CH2OH* on Ru(0001) with C5H5 preadsorbed at 1.3 nm⁻², supercell area of 1.59 nm² by r2SCAN+rVV10//rev-vdW-DF2 (remark: the same calculation in rev-vdW-DF2 missed its lab check on clean surfaces; the clean surface's cell may differ in width) => change in adsorption energy relative to the clean surface (positive = weaker binding) 0.07 eV
Si3H8 on Ni/Si-terminated NiSi(111) + 1.9 dmap/nm² precoverage, 1.54 nm² cell, dmap: 1-dimethylamino-2-propoxide by rev-vdW-DF2 (remark: this method missed its lab check on clean surfaces; an adsorbed state may be short-lived; it may split as it lands; the layer has a lower arrangement that the search missed; the clean surface's cell may differ in width) => change in adsorption energy relative to the clean surface (positive = weaker binding) -0.03 eV